Formula & Symmetry & System & Functional & Surface energy γ [J/m²] \\
\hline
cubic perovskite BaMoO$_{3}$(110) surface & Pm$\bar{3}$m & top layer half a layer of O, then BaMoO & DFT-r2SCAN & 1.40 \\
ZrNiP$_{2}$(001) surface & P4/nmm & top layer half a layer of P, then Zr & DFT-r2SCAN & 1.33 \\